{"compound": "Sc₄S₃Se₃", "system": "Pb substituting for Sc (Pb_Sc) (next to 4 S and 2 Se) in a sheet, substituted fraction x = 1/8", "method": "DFT-PBE", "remark": "doubtful", "WF [eV]": 5.89}
{"compound": "NiCu2", "space_group": "Fm-3m", "system": "(110) surface, 11.3 Å film", "method": "DFT (LDA)", "calculated bandgap [eV]": 0.00}